formula; space group; theory; result
Ca3AgIn3Sn2; P-62m; r2SCAN meta-GGA; "width of hyperbolic range 0.00 eV; mean interband ε2 from 800 to 2500 nm 30"
Co5IrGa6; Cmmm; r2SCAN meta-GGA; site moments (Ir) -0.04 μB